DFT (r2SCAN) gives GaMg₃ (Pm3̄m) a density of states within about 0.2 eV of the Fermi level of 0.363 states/eV per atom, a mean Fermi velocity of 10.44 10⁵ m/s, a Drude plasma energy (mean over directions) of 7.849 eV and a resistivity times mean free path, ρλ (mean over directions) of 9.238 10⁻¹⁶ Ω m².
vdW-DF3-opt1 predicts that Ba3SrHf4O12 (Amm2) (+3.6% biaxial strain in the (001) plane) has a calculated smallest direct gap of 3.443 eV.
MACE-MPA-0 (machine-learned potential) gives VTiP (P6̄2m) a lowest optical phonon at the zone centre (negative if imaginary) of 184.3 cm⁻¹.
r²SCAN+SOC gives Ga₄N₂PAs (R3m) a density of states within about 0.2 eV of the Fermi level of 0.060 states/eV per atom.
hybrid DFT (HSE06) predicts that Zn₃Pt₆Mo₂Cr (Cmmm) (remark: not the ground state) has a volume of 15 Å³ per atom.
PET-OMat-S (machine-learned potential) predicts that Cd₄SbAsBr₂ (I4̄) (remark: without LO-TO splitting) has a highest zone-center phonon frequency of 219 cm⁻¹.
DFT (r2SCAN) gives CdBe₅Te₆ (P31m) a volume of 24 Å³ per atom.
DFT-PBEsol predicts that PtRu (P4/mmm) (remark: doubtful) has an energy of mixing from Pt and Ru in the Fm-3m structure of 13.32 meV/atom.
DFT (r2SCAN) gives ZnAgAsO₄ (I4̄) (-0.75% (001) biaxial strain) (remark: doubtful: two programs disagree under PBEsol) a shortest distance from As to its first shell of neighbours of 1.693 Å and a longest distance from As to its first shell of neighbours of 1.693 Å.
vdW-DF predicts that Cs2Ca2AsBi (P4mm) has a mean electron effective mass of 0.18 electron masses.
DFT-PBEsol predicts that RhLiS₂ (P3̄m1) (+1.5% shear, axes [0001] and [11̄00]) (remark: doubtful) has a mean electronic relative permittivity of 14.65 and a long-wavelength refractive index (mean over directions) of 3.828.
DFT-PBEsol predicts that AgTiZr₄ (P4/mmm) has an elastic constant C33 of 141.2 GPa, an elastic constant C44 of 54.57 GPa, a Drude plasma energy (mean over directions) of 3.422 eV, a Drude plasma energy (in the basal plane) of 3.757 eV, a Drude plasma energy (along c) of 2.625 eV and a resistivity times mean free path, ρλ (mean over directions) of 13.48 10⁻¹⁶ Ω m².
MACE-MPA-0 (machine-learned potential) predicts that BiLa₂O₃ (C2/m) (remark: doubtful) has a volume of 25 Å³ per atom.
DFT-PBEsol gives MgV2O5 (Cmcm) a formation energy of -2.5 eV per atom.
r²SCANh predicts that AlBN₂ (Pmc2₁) ((001) in-plane biaxial strain of +1%, no out-of-plane cell relaxation) has a calculated smallest direct gap of 5.856 eV.
HISS gives VCa₂O₃ (Immm) a net magnetic moment of 0.0 μB per atom.